Calculated properties

formula, space group, functional, magnetic moment [μB per atom]
monoclinic AlI3 (aluminum iodide), P2_1/c, r2SCAN+rVV10, 0.00
monoclinic Ca7Mn16ZnAs16 (calcium manganese zinc arsenide), Cm, r²SCAN, 0.00
cubic Tc3Sb3As4, Im-3m, r2SCAN+rVV10, 0.00
monoclinic Sn2OF2, C2/m, r2SCAN+rVV10, 0.00
cubic Mg2Sn3Se7S, P2_13, r2SCAN+rVV10, 0.00
Pb3BiIr4O14, R-3m, r²SCAN, 0.00
trigonal PtTh2N2 (platinum thorium nitride), P-3m1, r2SCAN+rVV10, 0.00
tetragonal La5SiTe4, I4/m, r2SCAN+rVV10, 0.00